Computed values

formula, symmetry, system, theory, remark, result, lab value
Zr2IrRu3, R-3m, -, WC, -, calculated band gap 0.00 eV, -
ZrS3, P21/m, -, LDA, -, calculated smallest direct gap 1.034 eV, "smallest direct gap 2.57 eV (ZrSe3 type, single crystal, E perpendicular to b, optical absorption)"
Ta2Pt9Ni, P4/mmm, -, r²SCAN, doubtful, elastic constant C44 128.5 GPa; Poisson's ratio (Hill average) 0.321; longitudinal speed of sound in a polycrystal 4.468 km/s; transverse speed of sound in a polycrystal 2.295 km/s; elastic Debye temperature 308.6 K, -
ordered Mg0.25Zn0.75Co, P4/mmm, -, rVV10, -, volume 12.8 Å³ per atom, -
Sr2PtHg, R3m, -, r2SCAN+SOC, doubtful: it includes the strain energy of another functional's geometry, formation energy -0.60 eV per atom, -
CsCuSe, P63/mmc, in the unit cell of TlCuSe, BEEF-vdW, -, calculated smallest direct gap 0.814 eV, -
CaYZn2Ga2, P-3m1, biaxially strained by -1% in the (0001) plane, LDA, -, density of states within about 0.2 eV of the Fermi level 0.430 states/eV per atom, -
MgGa2S2Se2, P1, -, PBEsol, -, bulk modulus 38 GPa, -
Ti3W3Al2C4, P3m1, uniaxially strained by -1.6% along [0001], MACE-MPA-0 (machine-learned potential), -, volume 12.1 Å³ per atom, -
SrTiV2O8, P-3m1, started as P-3, PET-MAD-S 1.6+D3(BJ) (machine-learned potential), -, energy relative to the P-3m1 structure 0.87 meV/atom, -
FeSbO4, I41md, -, AM05, -, magnetic moment 0.00 μB per atom, -
higher manganese silicide Mn4Si7, -, -, r²SCAN, doubtful, mean electronic relative permittivity 25.10; long-wavelength refractive index (mean over directions) 5.010, -
MgLaIrGe2, I-4m2, uniaxially strained by +2.4% along [001], PBEsol, -, volume 19.4 Å³ per atom, -
Zn3InAlSe6, R3, "(0001) in-plane biaxial strain of +3%, no out-of-plane cell relaxation", PBEsol, -, calculated band gap 1.11 eV, -
LuZr4TiGe4, P4/m, -, HSE06, -, elastic constant C33 210.0 GPa; elastic constant C44 100.5 GPa; Poisson's ratio (Hill average) 0.244; longitudinal speed of sound in a polycrystal 5.494 km/s; transverse speed of sound in a polycrystal 3.199 km/s; elastic Debye temperature 393.8 K, -
NaAuS2, C2/m, -, PBEsol, -, volume 22.6 Å³ per atom, -
Sc4HfTaCo6, I4/mmm, -, PBEsol+DMFT, -, largest lasting moment of a d shell in the paramagnet 0.390 μB; largest instantaneous moment of a d shell 1.466 μB; mass enhancement of the quasiparticles 1.644, -
LaSnSbO6, P-31c, -, PBEsol, doubtful, hole mass (harmonic mean over directions) 2.686 m_e, -
C10H14O4Pt, P-1, under 4 GPa pressure, HISS, -, calculated smallest direct gap 3.953 eV, -
Pb5S2SeTe2, I4mm, biaxially strained by +2.4% in the (110) plane, r²SCAN, -, electron effective mass 1.47 electron masses, -
Nb6FePd, Pm-3, -, r²SCAN, -, density 8.937 g/cm³; mean distance to the nearest neighbour 2.599 Å; lattice constant a 5.114 Å; mean distance from the Pd site to its 12 nearest neighbours 2.869 Å, -
In2B2Al3As7, R3m, "-3% biaxial strain in the (0001) plane, other dimensions held", LDA, -, "energy relative to the unstrained cell 22.56 meV/atom; mean in-plane stress, positive in tension -5.928 GPa", -
ZnAl2SnN4, Pm, biaxially strained by -1% in the (001) plane, LDA, -, "energy relative to the unstrained cell 2.578 meV/atom; mean in-plane stress, positive in tension -3.572 GPa", -
VPt2SSe5, P3m1, -, MACE-MPA-0 (machine-learned potential), doubtful: it includes the strain energy of another functional's geometry, formation energy -0.44 eV per atom, -